{"formula": "Pd2As", "sg": "P-62m", "xc": "r²SCAN", "N(E) within ~0.2 eV of EF [states/eV per atom]": 0.532}